Calculated properties

1. bromellite (BeO), interstitial H atom adjacent to a missing Be atom, charge -1: r²SCAN (remark: such values missed their lab check, which had only other elements) Be 1s ΔBE (initial state, defective minus perfect crystal, 3-atom average at 2.4 Å from the defect center) -0.29 eV, initial-state shift in Be 1s core-electron binding energy (ΔCEBE) from its perfect-crystal value, for a single atom 2.6 Å from the defect center -0.91 eV, Be 1s ΔBE (initial state, defective minus perfect crystal, 3-atom average at 2.7 Å from the defect center) -0.97 eV, Be 1s ΔBE (initial state, defective minus perfect crystal, 2-atom average at 2.8 Å from the defect center) -0.98 eV, Be 1s ΔBE (initial state, defective minus perfect crystal, 2-atom average at 2.9 Å from the defect center) -1.00 eV